{"formula": "cuprite Cu2O(311) slab", "case": "3.8-Å-thick slab", "xc": "vdW-DF", "E_vac − E_CBM [eV]": 4.29, "experimental value": "Cu2O (cuprite, Pn-3m): electron affinity = 3.3 eV (approximate)"}
{"formula": "tetragonal ordered Hg0.75Zn0.25Te(100) slab", "sg": "#121", "case": "16.0-Å-thick slab", "xc": "r²SCAN", "E_vac − E_CBM [eV]": 4.33}
{"formula": "monoclinic In2GaAlS6(110) slab", "sg": "#15", "case": "8.3-Å-thick slab", "xc": "HSE03", "E_vac − E_CBM [eV]": 4.15}
{"formula": "tetragonal LaPtAs(110) slab", "sg": "#109", "case": "8.9-Å-thick slab", "xc": "r²SCAN", "E_vac − E_CBM [eV]": 3.56}
{"formula": "orthorhombic Al2GaPAs2(010) slab", "sg": "#44", "case": "11.9-Å-thick slab", "xc": "DFT-LDA", "E_vac − E_CBM [eV]": 4.39}
{"formula": "rhombohedral ordered MgS0.5Te0.5(11-20) slab", "sg": "#160", "case": "10.6-Å-thick slab", "xc": "r²SCAN", "E_vac − E_CBM [eV]": 2.98}
{"formula": "rhombohedral ordered Cd0.5Hg0.5S(11-20) slab", "sg": "#160", "case": "4.1-Å-thick slab", "xc": "r²SCAN", "E_vac − E_CBM [eV]": 4.03}
{"formula": "Hf2Pt2S3Se5", "case": "sheet", "xc": "r²SCAN", "remark": "doubtful", "E_vac − E_CBM [eV]": 5.01}
{"formula": "hexagonal Li2Ba2SbBi(11-20) slab", "sg": "#187", "case": "7.4-Å-thick slab", "xc": "TASK", "E_vac − E_CBM [eV]": 1.65}
{"formula": "Li2Ba2PSb", "sg": "P-6m2", "case": "(11-20) surface, 4.7 Å film", "xc": "SCAN+rVV10", "E_vac − E_CBM [eV]": 1.84}
{"formula": "monoclinic Rb4Au2O(010) slab", "sg": "#12", "case": "6.5-Å-thick slab", "xc": "r²SCAN+D3(BJ)", "E_vac − E_CBM [eV]": 1.58}
{"formula": "trigonal Cd2ZnSe3(11-20) slab", "sg": "#156", "case": "8.4-Å-thick slab", "xc": "GGA-PBEsol", "E_vac − E_CBM [eV]": 4.23}